Computed values

KTaMoO$_{6}$ (space group P4bm) was studied in HSE06 hybrid DFT, where its calculated band gap equals 1.74 eV.
Tl$_{2}$CoF$_{6}$ (space group F-43m) was studied in HSE06 hybrid DFT, where its calculated band gap equals 2.68 eV.
Within r2SCAN meta-GGA, In$_{9}$B (space group P6$_{3}$/mmc) is found to have a calculated band gap of 0.00 eV.
Ag$_{2}$MgSiSe$_{4}$ (space group I-4) was studied in HSEsol, where its calculated band gap equals 2.13 eV.
Cr2GeO5 (space group P-1) was studied in r²SCAN+U+rVV10, where its calculated band gap equals 2.77 eV.
Within HSE06 hybrid DFT, LuCuO$_{3}$ (space group Pnma) is found to have a calculated band gap of 1.78 eV.
Within r²SCAN0, YAlB$_{2}$O$_{6}$ (space group C2/c) is found to have a calculated band gap of 9.06 eV.
Within HSE06 hybrid DFT, magnetite (Fe$_{3}$O$_{4}$) is found to have a calculated band gap of 0.81 eV.
Within r²SCAN+rVV10, ZnGaSe$_{2}$ (space group Pm) is found to have a calculated band gap of 0.95 eV.
Within HSE06 hybrid DFT, CoMnS$_{2}$ (space group R3m) is found to have a calculated band gap of 2.53 eV.
InAlTe$_{2}$ (space group R3m) was studied in HSE06 hybrid DFT, where its calculated band gap equals 1.26 eV.
Within r2SCAN meta-GGA, LaFe$_{2}$Ga$_{6}$ (space group P4/mmm) is found to have a calculated band gap of 0.00 eV.
In experiments on AlPO4 (phase not stated), the optical gap is 8.1 eV. AlPO4 (space group I-4) was studied in HSE06 hybrid DFT, where its calculated band gap equals 7.64 eV.
K$_{2}$GeSiB$_{6}$ (space group R3m) was studied in r2SCAN meta-GGA, where its calculated band gap equals 2.72 eV.
Within r²SCAN+rVV10, MgGeS3 (space group C2221) (no spin) is found to have a calculated band gap of 3.10 eV.
Within HSEsol, K$_{2}$ZnSb$_{2}$Te$_{5}$ (space group P2$_{1}$/m) is found to have a calculated band gap of 1.44 eV.
Within HSE06 hybrid DFT, Cs$_{8}$Pb$_{3}$Sn$_{2}$S$_{4}$ (space group P1) is found to have a calculated band gap of 1.28 eV.
ZnGe(NH$_{3}$)$_{2}$S$_{3}$ (space group R3) was studied in HSE06 hybrid DFT, where its calculated band gap equals 3.40 eV.
Zn$_{3}$Ni$_{2}$Al$_{3}$S$_{8}$ (space group P-4) was studied in r2SCAN meta-GGA, where its calculated band gap equals 0.00 eV.
Within HSE06 hybrid DFT, La$_{2}$ScAlO$_{6}$ (space group P2$_{1}$/c) is found to have a calculated band gap of 5.92 eV.
KNaBa2CrRu2TaO12 (space group Cmme) was studied in HSE06 hybrid DFT, where its calculated band gap equals 0.44 eV.
Within HSE06 hybrid DFT, K3LiGe4 (space group Pnma) is found to have a calculated band gap of 1.66 eV.
NiFe$_{3}$O$_{5}$F (space group C2) was studied in r²SCAN+U, where its calculated band gap equals 2.42 eV.
SiI$_{2}$ (space group P-3m1) was studied in r²SCAN+rVV10, where its calculated band gap equals 1.73 eV.
Al$_{5}$GeV$_{3}$SiO$_{16}$ (space group P1) was studied in HSE06 hybrid DFT, where its calculated band gap equals 2.97 eV.
Within HSE06 hybrid DFT, MgB$_{12}$H$_{9}$ (space group Cm) is found to have a calculated band gap of 3.65 eV.
Within r2SCAN meta-GGA, RaAu$_{2}$SnS$_{4}$ (space group Pban) is found to have a calculated band gap of 1.96 eV.
Within r2SCAN meta-GGA, Mg$_{5}$Si (space group P-62m) is found to have a calculated band gap of 0.00 eV.
Within r²SCAN+rVV10, NaCdBi (space group Pnma) is found to have a calculated band gap of 0.00 eV.
Within HSE06 hybrid DFT, Ba2MnSi2O7I (space group P4bm) is found to have a calculated band gap of 3.29 eV.
Sr$_{2}$Ge$_{2}$Si (space group C2/m) was studied in r2SCAN meta-GGA, where its calculated band gap equals 0.00 eV.
Within HSE06 hybrid DFT, LiYbAlF$_{6}$ (space group P-31c) is found to have a calculated band gap of 2.95 eV.